Calculated properties

Formula	Space group	System	Functional	Result
Sr₂ZrCN₄	C2/m	-	PET-MAD-S 1.6 (machine-learned potential)	V/N 14 Å³ per atom
PtNi₂Cu₄	R3m	-	PBE	V/N 12 Å³ per atom
In₂Al₅	C2/m	(100)-plane biaxial strain: +1%, cell clamped out of plane	PET-OMAD-S (machine-learned potential)	E(ε) − E(0) 1.301 meV per atom; ⟨σ_∥⟩ (tension positive) 1.065 GPa
SnCdSe₂	-	2D form, keeping the SnHgSe₂ lattice	PBEsol	average electron effective mass 0.30 m_e